Formula	Space group	System	Theory	Remark	Result
freestanding GaN thin film with (112̄0) orientation and 10 cation layers derived from the wurtzite structure (P63mc)	-	29 Å² surface cell, 1 H₂O added to each of the top and bottom faces	one-shot HSE06 on r²SCAN+rVV10 orbitals and geometries	not checked against measurements	energy relative to the bulk wurtzite (P63mc) phase and free H2O at 0 K 141.1 meV per cation
dissociation of adsorbed Cp into adsorbed cyclo[CCHCHCHCH] and an adsorbed H atom on the Si-terminated Mo₃Si(110) surface	-	-	rev-vdW-DF2	-	C-H distance in the transition state (breaking bond) 1.71 Å; magnitude of the transition state's imaginary frequency (rigid slab) 761 cm-1; net Bader charge on the adsorbate in the transition state -1.12 e; zero-point correction to the forward barrier -0.19 eV
monoclinic hafnium dioxide	P2₁/c, monoclinic	defect pair of substitutional indium on the hafnium site and a missing oxygen atom, charge +2, spin 1/2, on the O site with 3 Hf at a mean 2.08 Å, about C1 symmetry, nucleus: In with 6 O at 2.09 to 2.22 Å, part of the defect, 2.2 Å from the atom with the most spin	DD-PBE0 on HSE06 geometries	the sign means little, as η is near 1	quadrupole coupling eQVzz/h of ¹¹⁵In -210 MHz
the gas-phase reaction ZrH → Zr + H	-	-	CCSD(T)//PBE0-D3(BJ)	not checked against measurements; spin-orbit coupling is treated only roughly; a ground state's spin is unsure	bond dissociation enthalpy at 298 K 232.4 kJ/mol
amorphous In-Ga-Zn-O (In:Ga:Zn = 1:1:4)	-	O atom (bonded to 1 In and 3 Zn; 3.93 Å from the defect) at interstitial H (charge -1; as H on metal; nearest metals Zn at 1.6 Å, Zn at 2.0 Å, Zn at 2.5 Å, Zn at 2.7 Å and Zn at 3.1 Å)	DFT (r2SCAN)	such values missed their lab check; a learned potential made the glass; usually not the lowest form at this charge	quadrupole coupling C_Q of ¹⁷O 2.17 MHz; field-gradient asymmetry η 0.88
O vacancy near the interface of SiO₂ on polar GaN surfaces	-	interface 1, GaN (0001) (Ga face)/amorphous SiO₂, d = 4.4 Å into the SiO₂, site bonded to 2 Si atoms, Fermi level at the VBM of GaN, against O₂ molecules	HISS	one site in one model; a nearby site is lower; a lower state of another sort isn't counted; not checked against measurements	formation energy (charge +1) 4.27 eV
InGaZnO₄ in the amorphous phase	-	O atom (bonded to 3 Ga; 2.87 Å from the defect) at interstitial H (charge +1; as a hydroxyl; nearest metals Zn at 2.2 Å, Zn at 2.4 Å, In at 2.5 Å, Ga at 2.7 Å and Ga at 2.8 Å)	HSE06 on r²SCAN geometries	such values missed their lab check; a learned potential made the glass	quadrupole coupling C_Q of ¹⁷O 3.34 MHz
reaction Ti(N(CH3)2)3(Cp)* → Ti(N(CH3)2)2(Cp)* + N(CH3)2* on Al-terminated Al3Ti(110)	-	-	RPBE//rev-vdW-DF2	the reactant is unbound in this method, so this means little	activation barrier from the adsorbed reactant 0.92 eV
hydrogen interstitial (H_i) in a-In-Ga-Zn-O with In:Ga:Zn = 1:3:2	-	168-atom model no. 8	HSE06 (relaxed in HSE06) + transition-state theory with r²SCAN prefactors	a learned potential made the glass; the activation energy is too high, to judge by measurements	log10 of the defect's diffusivity in cm²/s (charge +1, at 100 °C) -17.0; log10 of the defect's diffusivity in cm²/s (charge +1, at 200 °C) -13.8; log10 of the defect's diffusivity in cm²/s (charge +1, at 300 °C) -11.6; log10 of the defect's diffusivity in cm²/s (charge +1, at 400 °C) -10.2
an isolated pair of neutral Ni and Ga atoms	-	lowest electronic state found, relative to the separate atoms	scalar-relativistic r²SCAN	not checked against measurements	interaction energy (0.6 Å apart) 733.3 eV; interaction energy (0.7 Å apart) 432.1 eV; interaction energy (0.8 Å apart) 257.5 eV; interaction energy (0.9 Å apart) 154.4 eV; interaction energy (1 Å apart) 93.72 eV; interaction energy (1.1 Å apart) 56.49 eV
O-site F in amorphous In-Zn mixed oxide ([In]:[Zn] = 1:3)	-	O site, first-shell Zn at 1.96, 1.96, 2.00 and 2.05 Å in the undefected cell	hybrid DFT (HSE06)	a learned potential made the glass; not checked against measurements; one site in one model	reaction energy of filling the O vacancy (negative if favourable) (from ½F2, charge 0 when empty and +1 when filled, Fermi level at the conduction band minimum) -4.87 eV; reaction energy of filling the O vacancy (negative if favourable) (from ½F2, charge +2 when empty and +1 when filled, Fermi level at the conduction band minimum) -4.89 eV
OH- and NH-terminated β-Si₃N₄(0001) (6.0 OH/nm², 6.0 NH/nm²)	-	reaction N-H* + RuCp2 → N-Ru(C5H5)* + CpH (RuCp2 = bis(cyclopentadienyl)ruthenium), cell footprint 1.50 nm², gas pressure set to 10 Pa	transition-state theory on ωB97M-V//r²SCAN+rVV10	r2SCAN+rVV10 missed its lab check on sticking probabilities; a higher saddle may lie on the way; a lower path may exist; a structure isn't fully relaxed; the slab has a lower form; with estimated vibrations	log10 of the net rate per site in s⁻¹, ignoring competing reactions (150 °C) -25.9; log10 of the net rate per site in s⁻¹, ignoring competing reactions (250 °C) -21.0; log10 of the net rate per site in s⁻¹, ignoring competing reactions (350 °C) -17.6; log10 of the net rate per site in s⁻¹, ignoring competing reactions (450 °C) -15.2